Computed values

vdW-DF3-opt2 predicts that orthorhombic RbAuS (space group Cmcm) has a formation enthalpy of -0.82 eV/atom.

DFT (LDA) gives monoclinic Rb2HfCl2Br4 (space group C2/m) (remark: doubtful: it includes the strain energy of another functional's geometry) a formation enthalpy of -2.01 eV/atom.

rev-vdW-DF2 predicts that rhombohedral BaAg2Zn (space group R-3m) has a formation enthalpy of -0.23 eV/atom.

MS2 gives LaPt2Zn2 (space group P4/mmm) a formation enthalpy of -0.76 eV/atom.

LAK gives orthorhombic GeSi9 (space group Imm2) (remark: doubtful: it includes the strain energy of another functional's geometry) a formation enthalpy of 0.01 eV/atom.

DFT-PBEsol predicts that tetragonal Ag2CuSiTe4 (space group I-42m) has a formation enthalpy of -0.02 eV/atom.

DFT-r2SCAN predicts that hexagonal Zr3PtNi2Zn3 (space group P-62m) has a formation enthalpy of -0.58 eV/atom.

DFT-PBEsol predicts that orthorhombic Na2GeBrCl3 (space group Amm2) has a formation enthalpy of -1.39 eV/atom.

PET-MAD-S 1.6 (machine-learned potential) predicts that cubic Sr3AsBr3 (space group Pm-3m) has a formation enthalpy of -2.21 eV/atom.

DFT-r2SCAN predicts that tetragonal MgScTi2N (space group P4/mmm) has a formation enthalpy of -0.81 eV/atom.

DFT-PBEsol gives trigonal In2Ga4P3As3 (space group P3m1) a formation enthalpy of -0.27 eV/atom.

MACE-MPA-0 (machine-learned potential) gives monoclinic NiV2Te4 (space group C2/m) a formation enthalpy of -0.29 eV/atom.

SevenNet-l3i5 (machine-learned potential) gives orthorhombic NiCu (space group Amm2) a formation enthalpy of 0.01 eV/atom.

DFT-HSE06 predicts that trigonal Ru3As2 (space group P-3m1) has a formation enthalpy of -0.28 eV/atom.

RPA@r2SCAN predicts that orthorhombic W2IrRh5 (space group Amm2) has a formation enthalpy of -0.31 eV/atom.

vdW-DF2 gives CsGaSbH (space group P3m1) a formation enthalpy of -0.47 eV/atom.

AM05 predicts that monoclinic Zr2NiGe (space group P21/m) (remark: doubtful: it includes the strain energy of another functional's geometry) has a formation enthalpy of -0.69 eV/atom.

DFT-r2SCAN gives tetragonal Rb2Li2SSe (space group P4mm) a formation enthalpy of -1.40 eV/atom.

rSCAN gives rhombohedral YInSTe (space group R3m) (remark: doubtful: it includes the strain energy of another functional's geometry) a formation enthalpy of -1.38 eV/atom.

r2SCAN+rVV10 gives cubic Hf2RuCu (space group Fm-3m) a formation enthalpy of -0.43 eV/atom.

optB88-vdW predicts that Na8Se3S (space group Pm-3m) (remark: doubtful: it includes the strain energy of another functional's geometry) has a formation enthalpy of -1.17 eV/atom.

DFT (LDA) gives orthorhombic Ag2PbSe2Te (space group Cmc21) a formation enthalpy of -0.04 eV/atom.

DFT-PBEsol predicts that tetragonal Sr2Na2NiO2Se2 (space group I4/mmm) has a formation enthalpy of -1.52 eV/atom.

optB86b-vdW predicts that tetragonal Al4AsS3 (space group I4/mmm) (remark: doubtful: it includes the strain energy of another functional's geometry) has a formation enthalpy of -0.65 eV/atom.